DFT results

With HISS, we obtain for the (010) surface of MgAgCl3 (P21/m) (13.0 Å film) a calculated E_gap of 5.05 eV.
Calculations on a film with its surfaces parallel to the (0001) planes of Cr₃N₂ (about 7 Å thick) with BLYP yield a calculated E_gap of 0.00 eV.
With HSE06, we obtain for the tetragonal CdHg₂ZnS₄ (100) surface (I4̄2m) (11.5 Å film) a calculated E_gap of 1.73 eV.
Calculations on Ba2Sr4Te5S (P-1) with HSE12s yield a calculated E_gap of 2.39 eV.
Calculations on a film with its surfaces parallel to the (110) planes of Ag₃Al₇ (about 12 Å thick ({551} on the underlying cubic axes)) with HSE06 yield a calculated E_gap of 0.00 eV.
With HSEsol+SOC, we obtain for the tetragonal NbRu₅Al₄ (110) surface (P4/mmm) (4.3 Å film) a calculated E_gap of 0.00 eV.
With r²SCAN+SOC, we obtain for the hexagonal Ca₃Sn (0001) surface (P6₃/mmc) (11.1 Å film) a calculated E_gap of 0.00 eV.
With HSE06, we obtain for orthorhombic TaMoSi (Ima2) a calculated E_gap of 0.00 eV.
Calculations on the hexagonal RhIn₂ (101̄0) surface (P6̄2m) (12.8 Å film) with HSE06 yield a calculated E_gap of 0.00 eV.
Calculations on the (10-10) surface of Mg3Sc3Pd2Au (P-62m) (18.7 Å film) with r²SCAN+SOC yield a calculated E_gap of 0.00 eV.
With LDA, we obtain for orthorhombic Sr₃SnTe₄ (Pmm2) a calculated E_gap of 0.98 eV.
With HSE06, we obtain for tetragonal Au₃Ag₂ (I4/mmm) a calculated E_gap of 0.00 eV.
With HSE06, we obtain for the low-cristobalite beryllium difluoride (001) surface (8.3 Å film) a calculated E_gap of 9.02 eV.
Calculations on monoclinic Na₃LiRu₄O₈ (C2/m) with r2SCAN yield a calculated E_gap of 0.00 eV.
With HSE06, we obtain for a film with its surfaces parallel to the (110) planes of lanthanum monoantimonide (about 15 Å thick, with Lu for the outermost La) a calculated E_gap of 0.00 eV.
Calculations on the (100) surface of RbAgH2Br4 (I222) (9.2 Å film) with HISS yield a calculated E_gap of 4.01 eV.
With r2SCAN, we obtain for the (100) surface of MgC2 (P42/mnm) (3.9 Å film) a calculated E_gap of 3.72 eV.
With HSE06, we obtain for monoclinic HgSn₃SbP (P2₁/m) a calculated E_gap of 0.00 eV.
With optB88-vdW, we obtain for the tetragonal SrRh₂Ga₂ (100) surface (P4/nmm) (4.3 Å film) a calculated E_gap of 0.00 eV.
Calculations on the monoclinic CsBC₂F₈ (010) surface (P2₁/m) (11.3 Å film) with r2SCAN yield a calculated E_gap of 7.12 eV.
With PBEsol, we obtain for tetragonal Pd₂In₃ (P4/mbm) a calculated E_gap of 0.00 eV.
Calculations on the hexagonal ordered Na₀.₅Li₀.₅O (112̄0) surface (P6₃/mmc) (8.2 Å film) with HISS yield a calculated E_gap of 4.59 eV.
Calculations on rhombohedral Cs₂Rb₂ZnBi₂ (R3̄m) with r2SCAN yield a calculated E_gap of 0.74 eV.
Measurements on GeSe2 (amorphous) find an optical gap of 2.2 eV (optical absorption). With PBEsol, we obtain for tetragonal germanium(IV) selenide (P4₁2₁2) a calculated E_gap of 0.91 eV.
Calculations on the rhombohedral CdIn₄P₄Se (112̄0) surface (R3m) (4.2 Å film) with HSE06 yield a calculated E_gap of 2.51 eV.
With HSE06, we obtain for monoclinic Rb₂TeBr₂Cl₂I₂ (C2/m) a calculated E_gap of 2.56 eV.
With TASK, we obtain for monoclinic Cs₄AgAuBi₂ (C2/m) a calculated E_gap of 2.18 eV.
With HSE06, we obtain for the orthorhombic sodium nickel dioxide (010) surface (Pmmn) (11.3 Å film) a calculated E_gap of 0.00 eV.
Calculations on a film with its surfaces parallel to the (101̄0) planes of Y₃PSe₂ (about 14 Å thick ({211} on the underlying cubic axes), with Sc for the outermost Y) with HISS yield a calculated E_gap of 0.00 eV.
In the lab, bulk FeAsSe (arsenopyrite type, P21/c) shows a band gap of 0.6 eV (ceramic, thermal gap, from resistivity at 600-900 K, resistivity vs temperature). With r²SCAN+rVV10, we obtain for the monoclinic FeAsSe (001) surface (P2₁/c) (10.8 Å film) a calculated E_gap of 0.15 eV.
With TM, we obtain for a (10-10) film of TiPdIn (about 8 Å thick) a calculated E_gap of 0.00 eV.
Calculations on the tetragonal RuRh₄Pt₄ (100) surface (I4/mmm) (16.3 Å film) with PBEsol yield a calculated E_gap of 0.00 eV.